Computed values

r2SCAN meta-GGA gives a Zn atom (bonded to 4 O; 3.64 Å from the defect) at an O vacancy (charge 0; the missing O was bonded to 2 Ga and 1 Zn; nearest metals Zn at 1.4 Å, Ga at 1.6 Å, Ga at 2.6 Å, Ga at 3.2 Å and Zn at 3.5 Å) in a-InGaZnO4 (cooling rate 3 K/ps) (remark: not checked against measurements; a learned potential made the glass; with the core hole its sign may differ) an initial-state contribution to the Zn 1s binding energy shift from the average over Zn atoms in the defect-free film of -0.22 eV and a Zn 1s binding energy shift in the initial-state approximation, relative to the same atom without the defect of -0.21 eV.